Simulation summary

GeS2 (germanium disulphide) [P4_2/nmc], Sn_Ge center, 1 of 8 replaced; DD-PBE0; computed widest gap near the Fermi level: 2.468 eV; computed gap between filled and empty levels: 2.468 eV; vs experiment: undoped GeS2 (amorphous): optical gap 3.07 eV